When Rb4PCl (P-6m2) is calculated with PBE, the softest optical mode frequency at q = 0 (negative if unstable) is -27.75 cm⁻¹.

When a nanosheet of Pt₂SeTe is calculated with PET-OMat-S (machine-learned potential), the softest optical mode frequency at q = 0 (negative if unstable) is 90.33 cm⁻¹.

We ran LDA on GeSb₂S₂Te₂ (R3m, no. 160) and found that its softest optical mode frequency at q = 0 (negative if unstable) is 43.05 cm⁻¹.

We ran MACE-MPA-0 (machine-learned potential) on zinc-blende GaSb (F4̄3m, no. 216) (under uniaxial strain of +3% in the [111] direction) and found that its softest optical mode frequency at q = 0 (negative if unstable) is 191.3 cm⁻¹.

We ran PBEsol on Rb₂PdBr₄ (P4/mmm, no. 123) (same cell size and shape as K₂PdBr₄) and found that its softest optical mode frequency at q = 0 (negative if unstable) is 65.74 cm⁻¹.

We ran PET-OMat-S (machine-learned potential) on LuCuNBr (P3m1) and found that its softest optical mode frequency at q = 0 (negative if unstable) is -46.74 cm⁻¹.

We ran r2SCAN on Rb₅CuSe₃ (P6̄2m, no. 189) and found that its softest optical mode frequency at q = 0 (negative if unstable) is 15.90 cm⁻¹.

When ZrSe₂ (Fm3̄m, no. 225) is calculated with PBE, the softest optical mode frequency at q = 0 (negative if unstable) is 113.1 cm⁻¹.

When MnFeCo₆ (P4/mmm, no. 123) is calculated with PET-OMat-S (machine-learned potential), the softest optical mode frequency at q = 0 (negative if unstable) is 126.5 cm⁻¹.

We ran PET-OMAD-S (machine-learned potential) on monoclinic NaOH (P2₁/m, no. 11) (under uniaxial strain of +3% in the [010] direction) and found that its softest optical mode frequency at q = 0 (negative if unstable) is -109.4 cm⁻¹.

We ran r2SCAN on InCu3O2 (R-3m) (at 10 GPa) and found that its softest optical mode frequency at q = 0 (negative if unstable) is 73.39 cm⁻¹.

When AuTlTe₂ (I4̄m2, no. 119) ((001) in-plane biaxial strain of -2.25%, no out-of-plane cell relaxation) is calculated with PBEsol, the softest optical mode frequency at q = 0 (negative if unstable) is 44.29 cm⁻¹.

When HfMoN₂ (P6̄m2, no. 187) is calculated with PBE, the softest optical mode frequency at q = 0 (negative if unstable) is 83.12 cm⁻¹.

When Fe₄Co₃Mn (Im3̄m, no. 229) is calculated with PET-OMat-S (machine-learned potential), the softest optical mode frequency at q = 0 (negative if unstable) is 167.9 cm⁻¹.

We ran GFN1-xTB (tight binding) on B1 InN (under uniaxial strain of -0.8% in the [001] direction) and found that its softest optical mode frequency at q = 0 (negative if unstable) is 251.5 cm⁻¹.

We ran PBE on GaAlAsSb (R3m) and found that its softest optical mode frequency at q = 0 (negative if unstable) is 56.51 cm⁻¹.